H-terminated Si(100)-(2×1) (one H per dimer atom), one impact of a neutral 5 eV H atom, incidence normal to the surface, impact site 0.1 Å from the uppermost Si atom, passing 0.58 Å from H sitting 1.4 Å above the top and 0.10 Å from Si sitting at the top, target at 0 K | r²SCAN molecular dynamics (remark: the total energy wasn't well conserved; one trajectory, not a mean) | end-of-run kinetic energy of the non-escaping atoms at t = 223 fs: 1.41 eV | ΔPE at the last time step (223 fs): 1.82 eV | energy extracted by the damping forces emulating the rest of the solid over the whole 223 fs run: 0.07 eV